formula; case; method; remark; decadic logarithm of the rate coefficient in s⁻¹ for reaction out of the adsorbed state at 250 °C
OH-terminated amorphous HfO2 (6.7 OH nm⁻²); "reaction O-H* + Hf(NMe2)4 → O-Hf(NMe2)3* + HNMe2 (Hf(NMe2)4 = tetrakis(dimethylamido)hafnium) at a full inhibitor layer of hexanethiol (bound by HexSH + OH* → C6H13S* + H2O; 4.2 per nm²), less one molecule per cell,, surface cell area 1.19 nm², p = 10 Pa"; transition-state theory on ωB97M-V//r2SCAN+rVV10; "not checked against measurements; an unconfirmed saddle; one patch of a glass that a learned potential made; with estimated vibrations"; -3.5